First-principles data

| formula | case | theory | remark | stable charge state q for EF at valence-band maximum of β-Ga2O3 [e] | stable charge state at EF = CBM of β-Ga2O3 [e] |
|---|---|---|---|---|---|
| C on O's site with added H near the interface of amorphous Al2O3 on β-Ga2O3(-201) | 0.8 Å deep, β-Ga2O3 side of interface 1 | HSE06 | one site in one model; shallow levels aren't counted; the passivant doesn't stay bonded at the defect; the defect moves or rebonds away from this site; includes a wider rearrangement of the stack | 7 | -1 |